DFT results

Within LAK on r2SCAN geometries, a Ga atom (neighbours O at 1.83, 1.86 and 1.90 Å; nearest metal Zn at 2.94 Å; 1.75 Å from the defect) with the most spin in its sphere at an O vacancy (charge +1; the missing O was bonded to 1 Ga and 3 Zn; nearest metals Ga at 1.7 Å, Zn at 1.8 Å, Zn at 2.6 Å, Zn at 2.6 Å and Zn at 3.5 Å) in amorphous gallium zinc oxide with an atomic Ga:Zn ratio of 1:2 (remark: not checked against measurements; a learned potential made the glass; the isotropic part lacks core polarization; this form is never the stable one in HSE06) is found to have an isotropic hyperfine coupling a_iso of gallium-69 of 1844 MHz, a ⁶⁹Ga hyperfine tensor principal component with the smallest absolute value of 1771 MHz, a principal value of A(⁶⁹Ga) with the second-largest magnitude of 1772 MHz and a principal ⁶⁹Ga HFCC (largest in magnitude) of 1990 MHz.
A Ga atom (neighbours O at 1.81, 1.87 and 1.89 Å; nearest metal Zn at 3.01 Å; 1.7 Å from the defect) with the most spin in its sphere at an O vacancy (charge +1; the missing O was bonded to 2 Ga and 1 Zn; nearest metals Ga at 1.7 Å, Ga at 1.8 Å, Zn at 3.3 Å, Ga at 3.9 Å and In at 3.9 Å) in low-density a-InGaZnO4 (ρ = 5.24 g/cm³) was studied in LAK on r2SCAN geometries (remark: not checked against measurements; a learned potential made the glass; the isotropic part lacks core polarization; this form is never the stable one in HSE06), where its isotropic hyperfine coupling a_iso of gallium-69 equals 1815 MHz, its ⁶⁹Ga hyperfine tensor principal component with the smallest absolute value equals 1748 MHz, its principal value of A(⁶⁹Ga) with the second-largest magnitude equals 1748 MHz and its principal ⁶⁹Ga HFCC (largest in magnitude) equals 1948 MHz.